formula	space group	system	functional	highest atom-resolved magnetic moment [μB]	lowest site magnetic moment (largest moment taken as positive) [μB]	Σμ_i over all atoms in the 24-atom cell [μB]
RuAl	Pm-3m	freestanding [110]-oriented nanowire, 0.98 nm in diameter,, wire stoichiometry Al12Ru12, 24 atoms in the 1D unit cell	PBEsol on rescaled r2SCAN geometries	0.61	-0.01	3.78